Computed values

HISS run on monoclinic CsVCl₆ [C2/m] finished: computed minimum direct band gap = 2.544 eV, structural energy difference relative to the R3̄m form = 0.83 meV/atom
rev-vdW-DF2 run on monoclinic ordered SnS₀.₈Se₁.₂ [C2/m] finished: ΔEf = -0.40 eV per atom